r2SCAN run on InGa5BN7 [R3m] finished: lowest zone-center optical phonon frequency (negative if imaginary) = 27.47 cm-1